First-principles data

PBEsol run on NaLiTe in Pnma, (001) face, film 8.3 angstroms in thickness finished: calculated smallest direct gap = 2.068 eV
HSE06+D3(BJ) run on beta-InSe in P63/mmc, neutral In vacancy, 32-atom cell finished: calculated gap between filled and empty levels = 0.000 eV
PBEsol run on HgP2 in P4_32_12, (001) face, film 4.9 angstroms in thickness finished: electron affinity = 3.65 eV
r2SCAN run on NiCo3B2 in Fmm2 finished: volume = 8.6 Å³/atom
r2SCAN+rVV10 run on Fe2CoSnN in P4/mmm, neutral vacancy on the cobalt sublattice, 30-atom cell, μi = μi(pure element) (remark: doubtful: it includes the strain energy of another functional's geometry) finished: formation energy = -0.33 eV
r2SCAN run on Pb5Sn2S7 in P-1, (001) face, film 9.2 angstroms in thickness finished: ionization energy = 4.79 eV
r2SCAN run on CaHfO3 in R-3, (10-11) face, film 9.1 angstroms in thickness finished: ionization energy = 5.35 eV
PBEsol run on Sc3ZrO in Cm finished: density of states within about 0.4 eV of the Fermi level = 1.075 states/eV per atom
PBEsol run on Rb2RhCo2S4 in Fmmm finished: lowest optical phonon at the zone centre (negative if imaginary) = 67.54 cm⁻¹
r2SCAN run on Ti4V3C3N4 in R3m, manganese replacing vanadium (site 3 of 3), Mn doping level: 11.1% (remark: doubtful) finished: largest spin moment on one atom = 3.541 μB
PBEsol run on Ag7Cu3 in R-3m, neutral vacancy on the copper sublattice (6-fold site), simulation box of 40 atoms finished: density of states within about 0.4 eV of the Fermi level = 0.280 states/eV per atom
AM05 run on Nb3Cu2 in I4/mmm, tungsten replacing niobium (next to 2 Cu and 12 Nb), sublattice concentration 1/15 finished: density of states within about 0.4 eV of the Fermi level = 0.598 states/eV per atom